[RPBE ΔSCF on r²SCAN+rVV10 geometries] bare, distorted (100) surface of cubic TaN, P atom (bonded to N and 2 Ta of the surface) of reacted PCl3 (split into P (on N and Ta) and 3 × Cl (on Ta)), coverage 0.65 per nm² (remark: not checked against measurements; the thin slab distorts; the surface is metastable, as it has a lower form; the slab is probably too thin, so it may be 0.4 eV off; other products may be lower): XPS chemical shift of P 2p3/2 vs. P bonded to 3 Cl in PCl3(g) (adsorbate-free surface work function added) = -7.42 eV